DFT results

Task: estimate the r2SCAN+rVV10 result for S₂Se₄SnZr₂ [P3m1].
Answer: theoretical smallest valence-to-conduction band gap at the same k-point 1.194 eV

Q: What does WC give for Cl₂HgO₂PbSr [Cm]?
A: The electron band mass is 0.65 m₀.